We ran r2SCAN ΔSCF on r2SCAN+rVV10 geometries on a C atom (in C7H20NSi, which has no bond to the surface; bonded to 2 H, N and C; one of 2 alike) of reacted SiMe3(NEt2) (turned into C7H20NSi (with H from the slab, with no bond to the surface)) on amorphous SiO2 with 4.1 OH per nm² (coverage 0.69 per nm²) (remark: not checked against measurements; one small patch, and a learned potential made the glass; the surface is metastable, as it has a lower form; other products may be lower) and found that its core-level C 1s binding-energy shift (relative to C bonded to 2 H, N and C in gaseous SiMe3(NEt2)) is 0.93 eV, its initial-state part of the C 1s shift (relative to C bonded to 2 H, N and C in gaseous SiMe3(NEt2)) is 1.55 eV and its final-state (screening) part of the C 1s shift (relative to C bonded to 2 H, N and C in gaseous SiMe3(NEt2)) is -0.62 eV.
When a C atom (in C2H4O; bonded to H, O and C, and to Si of the surface) of reacted MeCHO (inserted into a surface Si-Si bond) on OH/H-terminated Si(100)-(2×1) (one of each per dimer, all OH on the same side of the dimer row) (areal coverage of 0.85 per square nanometer) is calculated with r2SCAN ΔSCF on r2SCAN+rVV10 geometries (remark: not checked against measurements; other products may be lower), the core-level C 1s binding-energy shift (relative to C bonded to H, O and C in gaseous MeCHO) is -3.85 eV, the initial-state part of the C 1s shift (relative to C bonded to H, O and C in gaseous MeCHO) is -0.83 eV and the final-state (screening) part of the C 1s shift (relative to C bonded to H, O and C in gaseous MeCHO) is -3.02 eV.
When a C atom (bonded to H and 2 N; one of 2 alike) of intact adsorbed 1,2,4-triazole on OH-terminated amorphous Al2O3 (7.2 OH nm⁻²) (areal coverage of 0.90 per square nanometer) is calculated with HSE06 ΔSCF on r2SCAN+rVV10 geometries (remark: not checked against measurements; one small patch, and a learned potential made the glass; the surface is metastable, as it has a lower form; less sure, as electrons probably drifted into a level that the hole pulls down), the core-level C 1s binding-energy shift (relative to C bonded to H and 2 N in gaseous triazole, 1.32 and 1.36 Å from its heavy neighbours) is 0.05 eV.
When a C atom (bonded to 3 H and C, and to Ru of the surface) of intact adsorbed acetylacetone (enol) on bare Ru(0001) (coverage 0.99 per nm²) is calculated with RPBE ΔSCF on r2SCAN+rVV10 geometries (remark: not checked against measurements), the core-level C 1s binding-energy shift (relative to C bonded to 3 H and C in gaseous Hacac, 1.50 Å from its heavy neighbour, after adding the adsorbate-free surface's work function) is -0.95 eV.
We ran HSE06 ΔSCF on r2SCAN+rVV10 geometries on a C atom (in C9H24HfN3; bonded to 3 H and C; one of 3 alike) of the adsorbed product of the step O-H* + Hf(NEtMe)4 → O-Hf(NEtMe)3* + HNEtMe on surface-hydroxylated m-HfO2(-111) (2.3 OH_t and 2.3 OH_br per nm²) (areal coverage of 0.76 per square nanometer) (remark: not checked against measurements; the product may have lower forms) and found that its core-level C 1s binding-energy shift (relative to C bonded to 3 H and C in gaseous Hf(NEtMe)4) is -0.13 eV.